DFT results

1. methylated amorphous SiO2 (a model of SiOCH), with 2.8 Si-CH3 and 1.4 OH per nm², reaction O-H* + Ru(EtCp)2 → O-Ru(EtCp)* + EtCpH (Ru(EtCp)2 = bis(ethylcyclopentadienyl)ruthenium) at a full inhibitor layer of (tert-butyl)(dimethylamino)dimethylsilane (bound by SiMe2(tBu)(NMe2) + H* → SiC6H15* + C2H7N; 0.7 per nm²), 1.45 nm² cell: r2SCAN+rVV10 (remark: one patch of a glass that a learned potential made; the slab may have a lower form) reacting H-C distance at the transition state 1.35 Å, reacting Ru-O distance at the transition state 2.15 Å, reacting O-H distance at the transition state 1.26 Å, reacting Ru-C distance at the transition state (shortest of 5) 2.25 Å, reacting Ru-C distance at the transition state (longest of 5) 3.07 Å
2. gas-phase reaction Ti(MeCp)Br3 → Ti(MeCp)Br2 + Br: PBE0-D3(BJ) bond dissociation enthalpy at 298 K 283.6 kJ/mol, reaction entropy at 298 K and 1 bar 151 J/(mol K)
3. gas-phase reaction SiCl(CH3)3 + Si(NH2)4 → Si(CH3)3(NHSi(NH2)3) + HCl, second reactant: a molecular model of an amino group; surface modeled: silicon nitride: ωB97X-D3(BJ) transition-state entropy at 298 K and 1 bar (relative to the separated reactants, singlet path, step 2 of 2) -166.1 J/(mol K), zero-point contribution to the transition-state enthalpy (relative to the separated reactants, singlet path, step 2 of 2) -6.6 kJ/mol
4. ZnO, vacancy–N complex (V_{Zn}–N_{O}), charge 0, spin 1/2, about C1 symmetry, nucleus: Zn with 3 O at 1.96 to 1.99 Å and 1 N at 1.99 Å, 1.99 Å from the atom with the most spin: PBEsol on HSE06 geometries (remark: this charge is never the stable one) net spin on the atom (in its Voronoi cell) 0.018 electrons